Simulation summary

Formula, Space group, Case, Theory, Remark, Surface energy [J/m2]
Ni6SnSi (nickel tin silicide), P4/mmm, (001) slab, r²SCAN, -, 1.9
ZnNiF6 (zinc nickel fluoride), R-3, "(0001) slab, no spin", r²SCAN, -, 0.6
Sc6Rh2Sn, Immm, (110) surface, r²SCAN, -, 1.3
AcGaO3, Pm-3m, (110) surface, r²SCAN, may be polar, 3.6
(110) B2 ScIr surface, Pm-3m, -, r²SCAN, -, 2.1
(01-18) AgGeAsSe surface, R3m, -, RPBE, -, 0.2
Hf3Cu4Si2, P-62m, (20-21) surface, r²SCAN, -, 2.1
Zr6O (zirconium oxide), P-31m, (11-22) slab, r²SCAN, -, 1.9
V3AsO, Cmcm, (130) surface, r²SCAN, -, 0.9
CaPb7Zr4Ti4O24, Fmm2, (001) surface, r²SCAN, -, 0.7
(31-1) N2SeS2O2 surface, C2/c, -, r²SCAN+rVV10, -, 0.2
(20-21) CaAl2Si2-type BaCd2As2 surface, -, -, r²SCAN, -, 0.5
Ca-Pd-Bi compound Ca3Pd6Bi5, Immm, (001) slab, r²SCAN, -, 0.7
(101) Sr3CuZr4(AsO4)8 surface, P1, -, GGA-PBEsol, may be polar, 0.5
Ta-Ni compound Ta5Ni, C2/m, "(101) slab, no spin", r²SCAN, -, 2.5
Sr2PbO4 (strontium orthoplumbate), Pbam, (101) slab, r²SCAN, -, 0.8
Y-Pt compound Y3Pt5, P-62m, (11-21) slab, r²SCAN, -, 1.3
V3Ga2N, P4132, (211) surface, r²SCAN+rVV10, -, 2.3
MgSc2Te4, Fd-3m, (310) surface, r²SCAN+rVV10, -, 0.6
K2Ni12As7 (potassium nickel arsenide), P-6, "(11-20) slab, no spin", GGA-PBEsol, perhaps lowered by a distortion, 0.9
KMo3Te3 (potassium molybdenum telluride), P63/m, (10-10) slab, r²SCAN+rVV10, -, 0.3
(211) B2 IrAl surface, -, -, r²SCAN, -, 2.3
Ba6Au3Sb, Amm2, (010) surface, r²SCAN, -, 0.3
Ti-Zn-Al compound Ti2ZnAl3, Cmmm, (151) slab, r²SCAN, -, 1.9
SrPdCd4, Pmma, (101) surface, r²SCAN, -, 0.8
Mg4HgSe5 (magnesium mercury selenide), I-4m2, (001) slab, r²SCAN+rVV10, -, 0.3
NaCaLuF6 (sodium calcium lutetium fluoride), P3, (01-11) slab, r²SCAN, -, 0.7
BaCuSb, P63/mmc, (10-10) surface, r²SCAN, -, 0.6
PbBiO(AsO4), C2/m, (310) slab, r²SCAN, -, 0.5
NaCa7(O2)8, P1, (100) surface, r²SCAN, -, 0.5
Ba4Sn3O10 (barium tin oxide), Cmce, (001) slab, r²SCAN, -, 0.8
Mg-Zn-Al compound Mg14ZnAl, P-6m2, (10-10) slab, r²SCAN, -, 0.7